DFT-PBEsol predicts that Cr5Fe7Y [Imm2, No. 44] (+1% (001) biaxial strain) has a density of states N(E) averaged over approximately EF ± 0.4 eV of 1.178 states/eV per atom, a spin polarisation in the vicinity of the Fermi level of -4.70 %, a largest local magnetic moment (spin contribution) of 1.699 μB, a strain energy Es of 2.703 meV atom⁻¹ and an avg. in-plane stress (+ = tension) of 3.649 GPa.
DFT-PBE predicts that MoS4Sn [Imma, No. 74] has a density of states N(E) averaged over approximately EF ± 0.4 eV of 0.497 states/eV per atom.
DFT-PBE gives HfTaC2 [Cm] (on the lattice of HfZrC2) a density of states N(E) averaged over approximately EF ± 0.4 eV of 0.281 states/eV per atom.
rev-vdW-DF2 predicts that Mo2ReS8Ta [Pmm2, No. 25] (-0.5% (010) biaxial strain) has a density of states N(E) averaged over approximately EF ± 0.4 eV of 0.422 states/eV per atom, a strain energy Es of 0.865 meV atom⁻¹ and an avg. in-plane stress (+ = tension) of -1.212 GPa.
DFT (LDA) predicts that orthorhombic PdS2 [Pbca] has a density of states N(E) averaged over approximately EF ± 0.4 eV of 0.190 states/eV per atom.
TPSS gives CHf6N5 [C2/m, No. 12] ([100] axis strained uniaxially by +1.6%) a density of states N(E) averaged over approximately EF ± 0.4 eV of 0.255 states/eV per atom.
DFT-PBE gives PbSiSn [P3m1, No. 156] (at the lattice parameters of SnGeSi) a density of states N(E) averaged over approximately EF ± 0.4 eV of 0.186 states/eV per atom.
DFT-PBEsol gives CPb3 [Pm] (-2.4% uniaxial strain along [100]) a density of states N(E) averaged over approximately EF ± 0.4 eV of 0.381 states/eV per atom, a strain energy Es of 1.083 meV atom⁻¹ and an applied uniaxial stress (σ > 0 for tension) of -0.463 GPa.
DFT-PBE predicts that HfN3Zr2 [I4/mmm, No. 139] has a density of states N(E) averaged over approximately EF ± 0.4 eV of 0.298 states/eV per atom.
DFT-PBE predicts that Ag9InSnBi [P3m1] has a density of states N(E) averaged over approximately EF ± 0.4 eV of 0.327 states/eV per atom.
DFT-PBE gives C3Ta2W [C2/m, No. 12] ([010] axis strained uniaxially by +2.4%) a density of states N(E) averaged over approximately EF ± 0.4 eV of 0.364 states/eV per atom.
DFT-PBE gives CNNbW [Pmn21, No. 31] a density of states N(E) averaged over approximately EF ± 0.4 eV of 0.136 states/eV per atom.
DFT-r2SCAN gives Ni3PtSi4Ti4 [Pm, No. 6] (+2.4% (001) biaxial strain) (remark: doubtful: the average over energy may be far from the value at the Fermi level itself, and can even change the other way) a density of states N(E) averaged over approximately EF ± 0.4 eV of 0.496 states/eV per atom.
rev-vdW-DF2 gives delta-MoN [P63mc] (-2% biaxial strain in the (0001) plane) a density of states N(E) averaged over approximately EF ± 0.4 eV of 0.426 states/eV per atom.
DFT-r2SCAN predicts that Fe2IrPd [P4/mmm, No. 123] ((001) plane strained biaxially by +1.6%, remaining dimensions unchanged) (remark: doubtful: the average over energy may be far from the value at the Fermi level itself, and can even change the other way) has a density of states N(E) averaged over approximately EF ± 0.4 eV of 0.570 states/eV per atom.
BLYP gives IMnPZn [Cm, No. 8] (+0.75% (010) biaxial strain) a density of states N(E) averaged over approximately EF ± 0.4 eV of 0.205 states/eV per atom and a largest local magnetic moment (spin contribution) of 4.229 μB.
DFT-r2SCAN predicts that Ge4Ni3PtRu3 [P3m1, No. 156] has a density of states N(E) averaged over approximately EF ± 0.4 eV of 0.671 states/eV per atom.
DFT-PBE gives TaNbB2 [Cc] a density of states N(E) averaged over approximately EF ± 0.4 eV of 0.218 states/eV per atom.
WC gives CoMnNi2 [Pmmm, No. 47] ([001] axis strained uniaxially by -3%) a density of states N(E) averaged over approximately EF ± 0.4 eV of 1.296 states/eV per atom and a largest local magnetic moment (spin contribution) of 2.850 μB.
DFT-PBEsol predicts that Ni8PtRu3 [C2/m, No. 12] has a density of states N(E) averaged over approximately EF ± 0.4 eV of 1.746 states/eV per atom.
DFT-PBE predicts that CoMn2Ni [Pmmm, No. 47] (+2.25% (100) biaxial strain) has a density of states N(E) averaged over approximately EF ± 0.4 eV of 1.231 states/eV per atom, a spin polarisation in the vicinity of the Fermi level of -27.15 %, a largest local magnetic moment (spin contribution) of 2.746 μB, a strain energy Es of 4.668 meV atom⁻¹ and an avg. in-plane stress (+ = tension) of 4.417 GPa.
DFT-r2SCAN predicts that Co9Cu5 [P3m1] (-2.4% biaxial strain in the (0001) plane) has a density of states N(E) averaged over approximately EF ± 0.4 eV of 0.661 states/eV per atom, a spin polarisation in the vicinity of the Fermi level of -59.78 % and a largest local magnetic moment (spin contribution) of 1.917 μB.
PBE+D3(BJ) predicts that Hf3V2Se10 [P-3m1] (-3% biaxial strain in the (0001) plane) (remark: doubtful) has a density of states N(E) averaged over approximately EF ± 0.4 eV of 0.411 states/eV per atom, a largest local magnetic moment (spin contribution) of 1.129 μB and a strain energy Es of 15.96 meV atom⁻¹.
revTPSS gives CoIr2Ni5Si8 [Pm, No. 6] a density of states N(E) averaged over approximately EF ± 0.4 eV of 0.296 states/eV per atom.